DFT results

| Crystal | Symmetry | Method | B0 [GPa] |
|---|---|---|---|
| Ba3PtZrSe2S4 | No. 9 | DFT (r2SCAN) | 44 |